Simulation summary

gallium monosulfide (space group R3m, rhombohedral), +1.5% biaxial strain parallel to (0001) | r2SCAN+D3(BJ) | strain energy per atom 4.201 meV/atom | mean in-plane stress σ∥ (positive = tensile) 2.159 GPa
Cd1 Hg5 Te6 (space group P3m1, trigonal), +1.6% uniaxial deformation along [0001] | hybrid DFT (HSE06) | strain energy per atom 1.523 meV/atom | σ (uniaxial, tension positive) 0.882 GPa
Al2 In2 N3 P1 (space group Cm, monoclinic), +1.5% uniaxial deformation along [001] | DFT (LDA) | strain energy per atom 1.717 meV/atom | σ (uniaxial, tension positive) 2.508 GPa
Au1 P1 S2 (space group Pm, monoclinic), (100) biaxial strain, ε∥ = +2%, ε⊥ = 0 | PET-MAD-S 1.6+D3(BJ) (machine-learned potential) | strain energy per atom 5.884 meV/atom | mean in-plane stress σ∥ (positive = tensile) 2.064 GPa
L21 TiCu₂Al, -1% biaxial strain parallel to (110) | EAM (force field) | strain energy per atom 1.336 meV/atom | mean in-plane stress σ∥ (positive = tensile) -1.520 GPa
MgCdSn2P2As2 (space group P1), -1.5% uniaxial strain along [100] | PET-OMat-S (machine-learned potential) | strain energy per atom 0.830 meV/atom | σ (uniaxial, tension positive) -0.649 GPa
hexagonal GST147 (space group P3̄m1, trigonal), +0.8% uniaxial deformation along [11̄00] | rVV10 | strain energy per atom 0.339 meV/atom | σ (uniaxial, tension positive) 0.415 GPa
wurtzite gallium monophosphide (space group P6₃mc, hexagonal), +0.75% biaxial strain parallel to (101̄0) | r2SCAN+D3(BJ)-ATM | strain energy per atom 1.398 meV/atom | mean in-plane stress σ∥ (positive = tensile) 1.473 GPa
C2 Si1 Ti1 (space group R3m, rhombohedral), +1% uniaxial deformation along [0001] | DFT (r2SCAN) | strain energy per atom 1.234 meV/atom | σ (uniaxial, tension positive) 3.450 GPa
Cd5 Mg1 S6 (space group Cm, monoclinic), -2.4% biaxial strain parallel to (010) | WC | strain energy per atom 7.436 meV/atom | mean in-plane stress σ∥ (positive = tensile) -1.977 GPa
alpha′-Ag3In (space group Pm-3m), +3.38% shear strain between [001] and [110] | DFT (LDA) (remark: doubtful) | strain energy per atom 1.145 meV/atom
downeyite (selenious anhydride), (001) biaxial strain, ε∥ = -3%, ε⊥ = 0 | MACE-MPA-0+D3(BJ) (machine-learned potential) | strain energy per atom 6.688 meV/atom | mean in-plane stress σ∥ (positive = tensile) -2.703 GPa
B1 In4 Sb5 (space group Imm2, orthorhombic), +0.5% biaxial strain parallel to (001) | hybrid DFT (HSE06) | strain energy per atom 0.376 meV/atom | mean in-plane stress σ∥ (positive = tensile) 0.385 GPa
hexagonal InGaO3 (space group P63/mmc), -2.25% uniaxial strain along [11-20] | DFT (r2SCAN) | strain energy per atom 3.679 meV/atom | σ (uniaxial, tension positive) -4.599 GPa
Cu1 Nb1 Ni6 (space group Cmmm, orthorhombic), (001) biaxial strain, ε∥ = -3%, ε⊥ = 0 | PET-OMAD-S (machine-learned potential) | strain energy per atom 33.32 meV/atom | mean in-plane stress σ∥ (positive = tensile) -16.82 GPa
ZnO (space group F-43m), +3% uniaxial strain along [001] | Tersoff (force field) | strain energy per atom 4.254 meV/atom | σ (uniaxial, tension positive) 4.106 GPa
Br3 Cl1 H3 I2 Li3 (space group Cm, monoclinic), +0.5% biaxial strain parallel to (001) | MACE-MPA-0+D3(BJ) (machine-learned potential) | strain energy per atom 0.113 meV/atom | mean in-plane stress σ∥ (positive = tensile) 0.145 GPa
wolframite-type ScTaO4 (space group P2/c), -3% uniaxial strain along [010], other dimensions held | PET-OMat-S (machine-learned potential) | strain energy per atom 8.785 meV/atom | σ (uniaxial, tension positive) -7.992 GPa
Ge1 Si2 (space group P3̄m1, trigonal), +1.5% biaxial strain parallel to (0001) | DFT (PBEsol) | strain energy per atom 5.665 meV/atom | mean in-plane stress σ∥ (positive = tensile) 2.900 GPa
Li2TlAsI6 (space group R-3), +1% uniaxial strain along [0001] | DFT (PBEsol) | strain energy per atom 0.146 meV/atom | σ (uniaxial, tension positive) 0.130 GPa
rhombohedral perovskite potassium metaniobate, +1% uniaxial deformation along [11̄00] | DFT (r2SCAN) (remark: doubtful: the cells may differ in a second way, such as a distortion that only some of them made, so their differences needn't come from the stated change) | strain energy per atom 0.180 meV/atom | σ (uniaxial, tension positive) 0.349 GPa
zincblende cadmium monosulfide (space group F4̄3m, cubic), -1% uniaxial deformation along [001] | rVV10 | strain energy per atom 0.222 meV/atom | σ (uniaxial, tension positive) -0.224 GPa
Ag2 Li1 S4 Sb1 (space group I4̄, tetragonal), -1% uniaxial deformation along [110] | DFT (r2SCAN) | strain energy per atom 0.319 meV/atom | σ (uniaxial, tension positive) -0.450 GPa
Al1 As2 Ga4 P3 (space group R3m, rhombohedral), +1.5% biaxial strain parallel to (101̄0) | DFT (r2SCAN) | strain energy per atom 5.132 meV/atom | mean in-plane stress σ∥ (positive = tensile) 2.526 GPa
Cd1 Pb2 S3 (space group Immm, orthorhombic), +4.5% biaxial strain parallel to (001) | DFT (r2SCAN) | strain energy per atom 31.96 meV/atom | mean in-plane stress σ∥ (positive = tensile) 4.418 GPa
Au1 Cl1 Rb2 (space group Cmcm, orthorhombic), +2.4% strain along the [010] axis, no transverse cell relaxation | DFT (r2SCAN) | strain energy per atom 1.688 meV/atom | σ (uniaxial, tension positive) 0.588 GPa
Hf1 Pt2 Se8 Sn1 (space group P2/m, monoclinic), -1.2% uniaxial deformation along [100] | rVV10 | strain energy per atom 0.921 meV/atom | σ (uniaxial, tension positive) -0.998 GPa
LN-type zinc tin trioxide, +3% biaxial strain parallel to (112̄0) | r2SCAN+D3(BJ)-ATM | strain energy per atom 18.37 meV/atom | mean in-plane stress σ∥ (positive = tensile) 8.423 GPa
As2 In4 P1 Sb1 (space group I4̄, tetragonal), -1% biaxial strain parallel to (001) | DFT (r2SCAN) | strain energy per atom 1.440 meV/atom | mean in-plane stress σ∥ (positive = tensile) -0.796 GPa
hexagonal mercury monoxide, +0.8% uniaxial deformation along [0001] | rVV10 | strain energy per atom 0.160 meV/atom | σ (uniaxial, tension positive) 0.377 GPa
S3 Se1 Sn2 (space group P1̄, triclinic), +1.6% biaxial strain parallel to (100) | r2SCAN+D3(BJ) | strain energy per atom 5.621 meV/atom | mean in-plane stress σ∥ (positive = tensile) 2.263 GPa
magnesium dicarbide (space group P4₂/mnm, tetragonal), +1% biaxial strain parallel to (001) | DFT (LDA) | strain energy per atom 1.603 meV/atom | mean in-plane stress σ∥ (positive = tensile) 2.375 GPa